Compound & System & Functional & Remark & E(0/-2) − E$_{V}$ in terms of the 4H-SiC valence band edge [eV] & E$_{C}$ − E(0/-2) for 4H-SiC [eV] & (0/-2) charge transition level above the a-SiO$_{2}$ VBM [eV] & E$_{c}$ − E(0/-2), amorphous SiO$_{2}$ [eV] \\
\hline
O at an interstitial site near the interface between (11-20)-oriented 4H-SiC and its SiO$_{2}$ overlayer & depth of 0.6 Å in amorphous SiO$_{2}$ from interface 1, 2 Si neighbor(s) in charge state +2, 2 Si neighbor(s) in charge state -2 & hybrid DFT (HSE06) & one site in one model; its rebonding leaves an atom further out short of a bond; the defect moves or rebonds away from this site; not converged with the cell's size; its depth differs with its charge; this method missed its lab check & 2.46 & 0.67 & 4.86 & 2.61 \\